Computed values

At the MACE-MPA-0 (machine-learned potential) level, the neutral V_Cu defect in C15 MgCu₂ (24-atom cell, Mg-rich growth conditions) shows an E_f of 0.83 eV.

According to rev-vdW-DF2, a two-dimensional (2D) nanosheet of SnGeSb₄Te₈ (space group C2/m) (1-layer slab) has a calculated bandgap of 0.55 eV.

At the r2SCAN meta-GGA level, the (100) facet of D022 zirconium trialuminide (space group I4/mmm) (d_slab = 4.0 Å) shows a workfunction of 4.00 eV. When ZrAl3 (phase not stated) is measured, the work function is 3.31 eV (1400 K, approximate).

At the DFT (PBE) level, corundum-type indium oxide (space group R3̄c) shows a length of lattice vector a of 5.575 angstrom and a unit cell dimension c of 14.76 angstrom. Measurements on In2O3 (R-3c) find a = 5.49, c = 14.52 Å (corundum type).

According to rigid-ion Morse (force field), Zn₄Sn₂SiGeO₁₂ (space group R3) has a stiffness matrix element C44 of 96.32 GPa, a highest phonon frequency at q = 0 for the cell used in the calculation of 851.9 cm-1, a VRH Poisson's ratio of 0.295, a longitudinal acoustic velocity (polycrystalline average) of 7.310 km/s, a polycrystalline transverse sound velocity of 3.944 km/s and a Debye temperature from elastic wave velocities of 607.6 K.

According to DFT (PBE), the neutral Hᵢ defect in ordered Hf₀.₅Zr₀.₅N (space group P1̄) (supercell of 32 atoms) has a near-Fermi-level density of states (DOS, window half-width ≈ 0.4 eV) of 0.312 states/eV per atom.

According to DFT (PBE), a film, in (110) orientation, of LaAu (roughly 10 Å in thickness, outermost La sites occupied by Sc) has a calculated bandgap of 0.00 eV.

According to DFT (PBEsol), the (001) facet of MoCo₂B₄ (space group Immm) (d_slab = 12.4 Å) has a specific surface energy of 2.67 J/m2.

At the DFT (PBE) level, the (100) facet of KLaHf₂O₆ (space group Imm2) (d_slab = 11.7 Å) shows a mean nearest-neighbour (NN) spacing of 2.136 angstrom, a film thickness t from the outermost nuclear positions of 10.71 angstrom and a closest atom–atom distance of 1.946 angstrom.

According to WC, the neutral V_In defect in InGa₂AlO₆ (space group R3) (supercell of 40 atoms) has a net magnetic moment of the simulation cell (spin only) of 3 μ_B and a highest spin magnetic moment among all atomic sites of 0.488 μ_B.

At the DFT (PBEsol) level, TiNb (space group Pm3̄m) shows a near-Fermi-level density of states (DOS, window half-width ≈ 0.4 eV) of 1.816 states/eV per atom.

According to DFT (PBE), Rh₂Co₄Ni (space group Imm2) has a V/N of 12.0 Å³ per atom.